Simulation summary

Formula & Case & Method & Remark & Trap energy E$_T$ − E$_V$ for the +2/+1 transition, with respect to the a-HfO$_2$ valence band [eV] & Trap energy E$_T$ − E$_V$ for the +1/0 transition, with respect to the a-HfO$_2$ valence band [eV] & Trap energy E$_T$ − E$_V$ for the -1/-2 transition, with respect to the a-HfO$_2$ valence band [eV] \\
\hline
V_O + 2 H near the a-HfO$_2$/a-SiO$_2$ interface & 0.3 angstroms inside the HfO$_2$ (amorphous) from interface 1 & HSE06 & one site in one model; a metastable level; this method missed its lab check & 4.38 & 1.39 & 4.04 \\